compound	space group	system	theory	DOS within ~0.4 eV of EF [states/eV per atom]
ZnPd3La2Ge4	C222	Sn_Ge (site 2 of 3), 1 in 12	HSE	0.329